Computed values

tetragonal CdP2 (cadmium diphosphide) (space group I4122, tetragonal) was studied in PBE (remark: doubtful: it includes the strain energy of another functional's geometry), where its enthalpy of formation equals -0.11 eV per atom.